DFT results

formula  symmetry  case  theory  remark  result
pristine TiN(100)  -  reaction SiH3(NSi2H6) → SiH2(NSi2H6)* + H*, 1.16 nm² supercell  r2SCAN+rVV10  this method missed its lab check on barriers  activation barrier (from the adsorbed state) 1.03 eV; transition-state energy (relative to the separated reactants) -0.88 eV
the reaction AlHI2* → AlHI* + I* on Al-terminated θ-CuAl2(001)  -  -  r2SCAN+rVV10//rev-vdW-DF2  this method puts whole depositions too far uphill  reaction energy (each species adsorbed separately) -0.04 eV
beta-Si3N4  -  interstitial aluminum, defects of charge +3, no scattering by free electrons or holes, mean over crystal directions  HSE06 (partly with r2SCAN force constants) + T-matrix and Boltzmann transport  the same calculation in r2SCAN missed its lab check on dopants that give free carriers; the defect's scattering is probably a little low; this method makes the pure crystal's conductivity far too high; a defect's relative effect may be much too large  threshold defect concentration (lowering the lattice thermal conductivity at 300 K by 10%) 8.7e+18 cm⁻³; threshold defect concentration (lowering the lattice thermal conductivity at 300 K by 50%) 1.4e+20 cm⁻³
the reaction NH2N* → NH2* + N* on W(110)  -  -  optB88-vdW//rev-vdW-DF2  not checked against measurements  reaction energy (each species adsorbed separately) -2.02 eV
GaAs  -  interstitial lithium, in the lowest-energy configuration along its migration path  PBEsol  a rival form or path lies close; the same calculation in r2SCAN missed its lab check  isotropic principal value of the elastic dipole (positive if it expands the crystal) (charge +1, Fermi level at the valence band top) 4.1 eV
amorphous In-Ga-Zn oxide (In:Ga:Zn = 2:1:2)  -  O vacancy (charge +1; the missing O was bonded to 1 In, 1 Ga and 1 Zn; nearest metals Ga at 1.9 Å, Zn at 2.1 Å, Zn at 2.6 Å, In at 3.0 Å and Ga at 3.7 Å)  r²SCAN  not checked against measurements; a learned potential made the glass; this form is never the stable one in HSE06  standard deviation of the whole ESR pattern from In, Ga and H hyperfine splittings 64.6 mT; standard deviation of the whole ESR pattern from In, Ga and H hyperfine splittings (without the nucleus that adds most) 13.9 mT; participation ratio of the spin (as a share of a cell of about 160 atoms) 0.044
low-density amorphous InGaZnO4 (4.75 g/cm³)  -  Zn atom (bonded to 3 O; 3.82 Å from the defect) at an O vacancy (charge +2; the missing O was bonded to 3 In and 1 Ga; nearest metals In at 2.0 Å, Ga at 2.2 Å, In at 2.4 Å, In at 2.8 Å and Zn at 3.5 Å)  LAK on r2SCAN geometries  such values missed their lab check; a learned potential made the glass  quadrupole coupling C_Q of ⁶⁷Zn -45.5 MHz
cubic Au  Fm-3m  glide on (111) with slip vector 1/6[11-2], εzz = +3% (z ∥ plane normal), enthalpy at the corresponding fixed σzz  r²SCAN  -  slip vector length 1.684 Å
alpha-quartz SiO2  -  substitutional nitrogen impurity at the oxygen site next to a substitutional sulfur impurity at the oxygen site, charge 0, C1 symmetry, atom: the defect's N, with 2 Si as neighbours  PBEsol at r2SCAN's lattice  -  single-atom (Einstein) wavenumber (stiffest axis, with all other atoms held) 1008 cm-1
monoclinic HfO2  -  substitutional tungsten impurity at the hafnium site  r²SCAN  the spin is unsure  unpaired electrons (charge +2) 0.0; unpaired electrons (charge +1) 1; unpaired electrons (charge 0) 2; unpaired electrons (charge -1) 1; local moment on the W atom (charge +1, in its PAW sphere) 0.85 μB; local moment on the W atom (charge 0, in its PAW sphere) 1.65 μB
SiF3–CH3 + H3PO4 (aqueous Si–C cleavage, low-k organosilicate cluster model)  -  microsolvated by 3 extra waters, 1 mol/L etchant, associative route  ωB97M-V/SMD//B3LYP-D4  this method missed its lab check  Gibbs energy barrier at 25 °C (largest rise from the reactants or any minimum reached first) 161.1 kJ/mol; log10 of the Eyring rate per bond in s⁻¹ (25 °C, 1 mol/L of etchant) -15.4; log10 of the second-order Eyring rate constant per bond in L mol⁻¹ s⁻¹ (25 °C, dilute limit) -15.4
gaseous benzotriazole⁺  -  doublet, cation of: benzotriazole  ωB97X-D3(BJ)  -  zero-point energy 2.882 eV
gaseous CoOF  -  name: fluorooxocobalt  ωB97M-V//ωB97X-D3(BJ)  -  change in the anion's energy on relaxing from the neutral's geometry -0.04 eV
polar orthorhombic (Pca21) Hf0.5Zr0.5O2 with Gd on 3.12% of the cation sites, Sc on 3.12% of the cation sites and compensating vacancies on 1.56% of the O sites  -  stress-free, one quasi-random Hf15Zr15GdScO63 cell  HSE06  not checked against measurements  Hill bulk modulus 210 GPa; Hill shear modulus 105 GPa
LuRh4B4  P42/nmc  r2SCAN structure  LAK  -  ballistic conductance per area (across the (001) plane) 0.478 ×10¹⁵ S/m²; ballistic conductance per area (across the (100) plane) 0.535 ×10¹⁵ S/m²; ballistic conductance per area (across the (110) plane) 0.518 ×10¹⁵ S/m²; ballistic conductance per area (across the (101) plane) 0.561 ×10¹⁵ S/m²; ballistic conductance per area (across the (111) plane) 0.550 ×10¹⁵ S/m²
Si  -  interstitial magnesium, net spin moment: 1 μB for charge +1, 0 μB for charge 0  HISS  depends on the cell's size; such barriers missed their lab check, and real ones can be far lower  classical capture barrier from the configuration-coordinate curves (electron capture at charge +1) 0.09 eV
individual C atom on a suspended single-layer h-BN membrane with an isolated nitrogen monovacancy  -  the relaxed defect's two sides differ, and one is called the upper, where it lands from below  HSE06-D3(BJ) on r2SCAN+rVV10 geometries  -  net spin moment 1 μB; computed gap between the filled and empty levels at Γ (in a periodic sheet of 71 atoms) 2.12 eV
OSiO on the γ-TiAl(110) surface terminated by Al  -  -  rev-vdW-DF2  -  shortest bond from adsorbate O to surface Al 1.87 Å; shortest bond from adsorbate O to surface Ti 2.09 Å; shortest bond from adsorbate Si to surface Al 2.69 Å; shortest bond from adsorbate Si to surface Ti 2.70 Å; longest O-Si bond length within the adsorbate 1.81 Å
2H-WS2 (P63/mmc) containing 2.3×10²¹ cm⁻³ substitutional P_S defects (6.25% of S sites)  -  non-SOC calculation, bulk layered phase, ordered array of charge-neutral dopants, undoped lattice constants from r2SCAN+rVV10  LAK on r2SCAN+rVV10 geometries  not checked against measurements  number of free holes per dopant 1
monoclinic (P21/c) Hf0.5Zr0.5O2 with Pb on 9.38% of the cation sites and compensating vacancies on 4.69% of the O sites  -  stress-free, one quasi-random Zr15Hf14Pb3O61 cell  r2SCAN+rVV10  not checked against measurements  shortest edge of the pseudocubic cell 5.164 Å; middle edge of the pseudocubic cell 5.172 Å; longest edge of the pseudocubic cell 5.322 Å
amorphous InGaZnO_x (In/Ga/Zn molar ratio 1/1/4)  -  O atom (bonded to 1 Ga and 2 Zn; to 1 In, 1 Ga and 2 Zn without the defect; 2.81 Å from the defect) at interstitial H (charge -1; as a hydroxyl; nearest metals In at 2.4 Å, Zn at 2.5 Å, In at 2.6 Å, Zn at 2.6 Å and Ga at 3.5 Å)  r²SCAN  not checked against measurements; a learned potential made the glass; it may ionize in a larger cell; metals trap two of the electrons, and in HSE06 such forms are almost never as stable as charge +1; without the cell's charged background, about 0.2 eV higher per unit of positive charge; with the core hole its sign may differ  initial-state O 1s binding-energy shift (relative to its element's mean in the defect-free film) -0.69 eV; initial-state O 1s binding-energy shift (relative to the same atom without the defect) -0.62 eV
Y/F co-substituted polar orthorhombic ZrO2, Y at 3.12% of the cation sublattice and F at 1.56% of the anion sublattice  -  fully relaxed, single Zr31YO63F SQS  r²SCAN  not checked against measurements  lattice constant a 5.294 Å; lattice constant b 5.081 Å; lattice constant c 5.110 Å
gaseous Ru(dmbd)(CO)2  -  name: dicarbonyl(2,3-dimethylbutadiene)ruthenium  ωB97M-V//ωB97X-D3(BJ)  -  Ru 4d share of the orbital emptied by vertical ionization 60 %; C 2p share of the orbital emptied by vertical ionization 25 %; O 2p share of the orbital emptied by vertical ionization 7 %; C 2s share of the orbital emptied by vertical ionization 4 %; root-mean-square radius of the orbital emptied by vertical ionization 1.7 Å
Al/Sc-terminated Al3Sc(111) with adsorbed CH3I  -  -  r2SCAN+rVV10//rev-vdW-DF2  the same calculation in rev-vdW-DF2 missed its lab check  adsorption energy (negative if bound) -0.78 eV; formation energy (against CH4(g), HI(g) and H2(g)) -0.05 eV
gaseous Rh(acac)(cod)⁻  -  doublet, anion of: (acetylacetonato)(1,5-cyclooctadiene)rhodium  ωB97X-D3(BJ)  the ion is at best metastable  Hirshfeld charge on the Rh atom 0.32 e; Hirshfeld charge on the acetylacetonato ligand -0.57 e; Hirshfeld charge on the 1,5-cyclooctadiene ligand -0.75 e; Hirshfeld spin population on the Rh atom 0.64; Hirshfeld spin population on the acetylacetonato ligand 0.07; Hirshfeld spin population on the 1,5-cyclooctadiene ligand 0.29
H transfer from adsorbed cyclo[CH2CH2CH2CHCHCH] to the Ir(111) surface to form adsorbed chd  -  chd: 1,3-cyclohexadiene  optB88-vdW//rev-vdW-DF2  the same calculation in rev-vdW-DF2 missed its lab check  activation barrier from the adsorbed reactant 0.66 eV
magnesium–scandium neutral-atom pair in isolation  -  zero of energy at infinitely separated atoms, lowest electronic state obtained  scalar-relativistic CCSD(T)  not checked against measurements  interaction energy (1.2 Å apart) 33.53 eV; interaction energy (1.3 Å apart) 23.23 eV; interaction energy (1.4 Å apart) 16.38 eV; interaction energy (1.5 Å apart) 11.90 eV; interaction energy (1.6 Å apart) 8.885 eV; interaction energy (1.8 Å apart) 5.232 eV
an O vacancy near the interface of SiO2 on relaxed Si0.25Ge0.75(001)  -  0.1 Å into the Si0.25Ge0.75 from interface 1, total charge 0, reaction: Si-Si + H2 → Si-H + H-Si  HSE06  one path at one site in one model; not checked against measurements  energy of the transition state relative to the neutral site alone and H2 in the gas 2.31 eV; energy of the final state relative to the neutral site alone and H2 in the gas 0.56 eV
GaN  -  interstitial fluorine, defects of charge -1, no scattering by free electrons or holes, mean over crystal directions  PBEsol (partly with r2SCAN force constants) + T-matrix and Boltzmann transport  the same calculation in r2SCAN missed its lab check on dopants that give free carriers; the defect's scattering is probably a little low  lattice thermal conductivity at 300 K (1e17 defects/cm³) 224 W/(m K); lattice thermal conductivity at 300 K (1e18 defects/cm³) 223 W/(m K); lattice thermal conductivity at 300 K (1e19 defects/cm³) 212 W/(m K); lattice thermal conductivity at 300 K (1e20 defects/cm³) 154 W/(m K); lattice thermal conductivity at 300 K (1e21 defects/cm³) 64.9 W/(m K)
H-transfer step from adsorbed CH3CC to the Ru(10-15) surface, CH3CC* → CH2CC* + H*  -  -  optB88-vdW//rev-vdW-DF2  not checked against measurements  reaction energy (each species adsorbed separately) -0.18 eV
ZnO  -  oxygen self-interstitial, charge +1, spin 1/2, about C1 symmetry, nucleus: Zn with 4 O at 1.91 to 2.07 Å, 2.07 Å from the atom with the most spin  r2SCAN on HSE06 geometries  -  quadrupole coupling eQVzz/h of ⁶⁷Zn 40.0 MHz; net spin on the atom (in its Voronoi cell) 0.015 electrons
gas-phase dissociative ionization e⁻ + PH2(OSiMe3) → PH(OSiMe3)⁺ + H + 2 e⁻  -  -  ωB97M-V//ωB97X-D3(BJ)  not checked against measurements  thermochemical threshold energy at 0 K 10.59 eV